First-principles data

| crystal | symmetry | method | atomic volume [Å3/atom] |
|---|---|---|---|
| AgPd₇Al | Imm2 | EAM (force field) | 15.1 |